Simulation summary

formula & space group & theory & remark & alloy formation enthalpy from the C2/m parent compounds Ta₂WTe₆ and Ta₂WS₆ [meV/atom] \\
\hline
WTa₂Te₄S₂ & Cm & PET-MAD-S 1.6 (machine-learned potential) & doubtful: it includes the strain energy of another functional's geometry & 24.33 \\
WTa₂TeS₅ & Cm & PET-MAD-S 1.6 (machine-learned potential) & doubtful: it includes the strain energy of another functional's geometry & 8.915 \\